Computed values

In<sub>2</sub>BiSb<sub>3</sub>Te<sub>2</sub> (P1) by r2SCAN-L (remark: doubtful: it includes the strain energy of another functional's geometry) → enthalpy of mixing ΔH<sub>mix</sub> from the P-1 end members InSb<sub>2</sub>Te and InBi<sub>2</sub>Te -5.791 meV/atom